1. MnCo2 [P-3m1, trigonal], -1% uniaxial strain parallel to [1-100]: MEAM (force field) cell volume per atom 11.3 A^3/atom